First-principles data

With DFT-r2SCAN, we obtain for Hf4BC2 (space group Cmcm) an average interband dielectric loss factor ε″ over the 800–2500 nm band of 26.
With DFT-r2SCAN, we obtain for S8 Sr1 W6 (space group R-3, rhombohedral) an average interband dielectric loss factor ε″ over the 800–2500 nm band of 4.7.
With DFT-r2SCAN, we obtain for Co3 Ir1 (space group Pmmn, orthorhombic) an average interband dielectric loss factor ε″ over the 800–2500 nm band of 38.
Calculations on Al2 Pd1 (space group Pnma, orthorhombic) with DFT-r2SCAN yield an average interband dielectric loss factor ε″ over the 800–2500 nm band of 31.
With DFT-r2SCAN, we obtain for C1 Ge3 Tm5 (space group P63/mcm, hexagonal) an average interband dielectric loss factor ε″ over the 800–2500 nm band of 21.
With DFT-r2SCAN, we obtain for BaMg6Tl2 (space group P4/mmm) an average interband dielectric loss factor ε″ over the 800–2500 nm band of 41.
With DFT-r2SCAN, we obtain for Al1 Si3 Sr2 Zn4 (space group P-4m2, tetragonal) an average interband dielectric loss factor ε″ over the 800–2500 nm band of 15.
Calculations on Ir1 Rh1 Ti2 (space group Cmmm, orthorhombic) with DFT-r2SCAN yield an average interband dielectric loss factor ε″ over the 800–2500 nm band of 20.
With DFT-r2SCAN, we obtain for As1 S2 Sc4 Si1 (space group P2/m, monoclinic) an average interband dielectric loss factor ε″ over the 800–2500 nm band of 6.8.
Calculations on Ga3 Pd1 Sc3 Si2 (space group P-62m, hexagonal) with DFT-r2SCAN yield an average interband dielectric loss factor ε″ over the 800–2500 nm band of 24.
With DFT-r2SCAN, we obtain for Al5 Ba1 Cu2 (space group Immm, orthorhombic) an average interband dielectric loss factor ε″ over the 800–2500 nm band of 21.
With DFT-r2SCAN, we obtain for In1 Ru6 Ti5 (space group Immm, orthorhombic) an average interband dielectric loss factor ε″ over the 800–2500 nm band of 19.
Calculations on Ga5 Pt1 (space group I4/mcm, tetragonal) with DFT-r2SCAN yield an average interband dielectric loss factor ε″ over the 800–2500 nm band of 36.
With DFT-r2SCAN, we obtain for Ga1 Hf1 Te1 (space group P4/nmm, tetragonal) an average interband dielectric loss factor ε″ over the 800–2500 nm band of 18.
With DFT-r2SCAN, we obtain for Nb4 Ni1 P1 (space group P4/mcc, tetragonal) an average interband dielectric loss factor ε″ over the 800–2500 nm band of 51.
With DFT-r2SCAN, we obtain for Ag1 Ca4 Sn3 (space group P4/mmm, tetragonal) an average interband dielectric loss factor ε″ over the 800–2500 nm band of 30.